DFT results

A neutral Ag vacancy in La2AgAl7 (P4mm) (40-atom cell) was studied in vdW-DF-cx, where its density of states within about 0.4 eV of the Fermi level equals 0.376 states/eV per atom.
Within r2SCAN, triclinic intermetallic Ag17Cu3 (#1) (remark: doubtful) is found to have a density of states within about 0.4 eV of the Fermi level of 0.237 states/eV per atom.
Within r2SCAN, a neutral Ag_{Au} center in trigonal intermetallic Au3Ag7Al (#143) (simulation box of 33 atoms) is found to have a density of states within about 0.4 eV of the Fermi level of 0.268 states/eV per atom.
Within OFR2, a neutral O_{i} center in hexagonal Nb4NiInC2 (niobium nickel indium carbide) (#187) (simulation box of 32 atoms) is found to have a density of states within about 0.4 eV of the Fermi level of 0.518 states/eV per atom.
A neutral C interstitial in Mg5Y (R32) (24-atom cell) was studied in r2SCAN, where its density of states within about 0.4 eV of the Fermi level equals 0.536 states/eV per atom.
tetragonal intermetallic Ti5InBi2 (#140) was studied in OFR2, where its density of states within about 0.4 eV of the Fermi level equals 0.987 states/eV per atom.
A neutral V_{Ru} center in cubic TiRuCoGe (titanium ruthenium cobalt germanide) (#216) (simulation box of 32 atoms) was studied in BEEF-vdW, where its density of states within about 0.4 eV of the Fermi level equals 0.550 states/eV per atom, its spin polarisation near the Fermi level equals 58.36 %, its net spin moment of the cell equals 6.002 μB and its largest spin moment on one atom equals 0.924 μB.
Within vdW-DF-cx, Li substituting for Pd (site 3 of 6) in CoPd (P3m1) (16.7% Li) is found to have a density of states within about 0.4 eV of the Fermi level of 0.968 states/eV per atom, a spin polarisation near the Fermi level of -51.79 %, a net spin moment of the cell of 11.39 μB and a largest spin moment on one atom of 1.777 μB.
Within PBEsol, orthorhombic intermetallic Ti6Ir5 (#65) is found to have a density of states within about 0.4 eV of the Fermi level of 0.862 states/eV per atom, a shear modulus (Hill average) of 64.38 GPa, a Young's modulus (Hill average) of 175.7 GPa, a Poisson's ratio (Hill average) of 0.364, a longitudinal speed of sound in a polycrystal of 4.965 km/s and a transverse speed of sound in a polycrystal of 2.295 km/s.
Ta substituting for Hf in HfZr2Cu (P4/mmm) (1 in 8) was studied in HSE06, where its density of states within about 0.4 eV of the Fermi level equals 0.672 states/eV per atom.
Within rVV10, Co substituting for Pd (6-fold site) in Pd2Ge3 (Pnma) (12.5% Co) is found to have a density of states within about 0.4 eV of the Fermi level of 0.337 states/eV per atom.
Within r2SCAN, tetragonal TiNbGe (titanium niobium germanide) (#129) is found to have a density of states within about 0.4 eV of the Fermi level of 0.643 states/eV per atom.
Within PBEsol+SOC, monoclinic U3Cu4Ge4 (uranium copper germanide) (#12) is found to have a density of states within about 0.4 eV of the Fermi level of 1.496 states/eV per atom, a largest spin moment on one atom of 1.860 μB and a largest orbital moment on one atom, in size of 2.296 μB.
NiAs-type SnCu was studied in v2-sregTM, where its density of states within about 0.4 eV of the Fermi level equals 0.316 states/eV per atom.
Within HSE06, a neutral Ca-on-Bi antisite in Ca5Bi3O12 (P-62m) (40-atom cell) is found to have a density of states within about 0.4 eV of the Fermi level of 0.212 states/eV per atom.
Within r2SCAN, Au substituting for Cu in Ni4Cu4Zn (I4/mmm) (1 in 12) is found to have a density of states within about 0.4 eV of the Fermi level of 0.953 states/eV per atom.
A neutral V_{Pd} center (site 5 of 5) in tetragonal ordered Zr0.5Ti0.5Pd7 (#123) (simulation box of 32 atoms) was studied in HISS, where its density of states within about 0.4 eV of the Fermi level equals 0.431 states/eV per atom.
Within PBEsol, a Bi_{Ge} center (site 3 of 3) in orthorhombic Sr2PtCu3Ge4 (strontium platinum copper germanide) (#21) (1/12 substitution) is found to have a density of states within about 0.4 eV of the Fermi level of 0.425 states/eV per atom.
A neutral V_{Ti} center in tetragonal Ti2Te (titanium telluride) (#139) (simulation box of 27 atoms) was studied in r2SCAN, where its density of states within about 0.4 eV of the Fermi level equals 0.810 states/eV per atom.
A Mg_{Sc} center in trigonal Sc3RhGa3Si2 (scandium rhodium gallium silicide) (#157) (1/9 substitution) was studied in r2SCAN+D3(BJ)-ATM, where its density of states within about 0.4 eV of the Fermi level equals 0.274 states/eV per atom.
A Sc_{Ca} center (next to 4 Ca and 12 Pt) in monoclinic intermetallic Ca3Pt8In (#8) (1/9 substitution) was studied in HSEsol, where its density of states within about 0.4 eV of the Fermi level equals 0.383 states/eV per atom.
Within r2SCAN, a neutral Si_{i} center in orthorhombic RhSi2 (rhodium silicide) (#64) (simulation box of 48 atoms) is found to have a density of states within about 0.4 eV of the Fermi level of 0.250 states/eV per atom.
Within r2SCAN+D4, tetragonal intermetallic Ba2SrIn (#99) is found to have a density of states within about 0.4 eV of the Fermi level of 1.113 states/eV per atom.
Within OFR2, tetragonal intermetallic Mg2Rh2Zn (#127) is found to have a density of states within about 0.4 eV of the Fermi level of 0.551 states/eV per atom.
Within HSE12s, orthorhombic intermetallic PtNi2CuAl4 (#47) is found to have a density of states within about 0.4 eV of the Fermi level of 0.241 states/eV per atom.
La2Au4InGa3 (P-4m2) was studied in r2SCAN, where its density of states within about 0.4 eV of the Fermi level equals 0.491 states/eV per atom.
Within SOGGA, a neutral Vac_{V} center (site 2 of 5) in monoclinic intermetallic V11Ir (#12) (simulation box of 24 atoms) is found to have a density of states within about 0.4 eV of the Fermi level of 1.311 states/eV per atom.
A Fe_{V} center (site 2 of 4) in trigonal intermetallic ZrNb3V8 (#156) (1/24 substitution) was studied in PBEsol, where its density of states within about 0.4 eV of the Fermi level equals 1.095 states/eV per atom.
Within rev-vdW-DF2, orthorhombic La2Pd4GeAs3 (#21) is found to have a density of states within about 0.4 eV of the Fermi level of 0.417 states/eV per atom.
A neutral V_{Pd} center in tetragonal intermetallic Co3Pd (#123) (simulation box of 32 atoms) was studied in PBEsol, where its density of states within about 0.4 eV of the Fermi level equals 1.150 states/eV per atom, its spin polarisation near the Fermi level equals -69.12 %, its net spin moment of the cell equals 43.7 μB and its largest spin moment on one atom equals 1.829 μB.
Within vdW-DF2, a Si_{Ge} center in tetragonal SrMgIrGe2 (strontium magnesium iridium germanide) (#119) (1/10 substitution) is found to have a density of states within about 0.4 eV of the Fermi level of 0.550 states/eV per atom.
Within PBEsol, a Tl_{In} center in rhombohedral Ti5In2N3 (titanium indium nitride) (#166) (1/8 substitution) is found to have a density of states within about 0.4 eV of the Fermi level of 0.524 states/eV per atom.